First-principles data

HSE06 hybrid DFT run on Bi6O8S in R-3 finished: computed smallest direct band-gap energy E_g,dir = 3.22 eV, computed energy gap including spin-orbit interaction = 2.70 eV, ρ = 8.11 g/cm³, energy above the convex hull of competing phases = 43 meV/atom
r2SCAN (on a learned potential's structures, which DFT didn't relax again where its forces were small, with any size correction from that potential's own relaxations) run on La3GaO6 in Cmc21, ion: Cu, by: interstitial, directions: 1 finished: interstitial Cu migration barrier along the lowest-energy path = 0.27 eV
r2SCAN meta-GGA run on Bi1 La2 O5 in P21/c finished: magnetization M = 0.0 μB/atom
band alignment (HSE06, as a correction to r2SCAN+rVV10) run on beta-GaS in P63/mmc, (0001) surface finished: HER driving force of conduction-band electrons at pH 7 from HSE06 = 0.23 eV, band-edge overpotential for oxygen evolution χ(O₂) at pH 7 (HSE06) = 0.72 eV, min(HER margin, OER margin) at pH = 7 (HSE06, most stable surface) = 0.23 eV
r2SCAN+rVV10 run on orthorhombic bismuth chromite(1 0 0) (remark: about 0.7 eV less on a face of like energy) finished: χ (semilocal DFT) = 2.86 eV, ionization potential (semilocal DFT) = 4.99 eV
the study of adsorption in HSE06+D4 (starting from r2SCAN's structures) run on Hg1 Mg3 O4(0 1 0) in Pmn21 finished: H adsorption energy (HSE06+D4) = -1.024 eV
r2SCAN+rVV10 run on Hg1 Na2 Si1 Te4 in C2 finished: ρ = 5.04 g/cm³, energy above the convex hull of competing phases = 47 meV/atom, cohesive energy (E_coh) = 2.72 eV per atom
the study of a defect (r2SCAN, against HSE06's band edges) run on As4 Be1 Sn2 Zn1 in I-4, In atom occupying a Sn lattice site (In_Sn) finished: defect formation energy E_f (E_F at midgap, most favorable chemical potentials) = -0.14 eV
DFT (PBEsol) run on Ag1 Pt5 Si1 in P4/mmm finished: E_f = -0.3 eV per atom
HSE06 hybrid DFT run on Ca4 F5 N1 in P2/m finished: computed smallest direct band-gap energy E_g,dir = 3.63 eV
HSE06 hybrid DFT run on Rb1 Sb2 Se4 in P-1 finished: computed smallest direct band-gap energy E_g,dir = 2.02 eV, computed energy gap including spin-orbit interaction = 1.58 eV
DD-r2SCANH with spin-orbit coupling run on pucherite (BVO) finished: computed energy band gap = 3.9 eV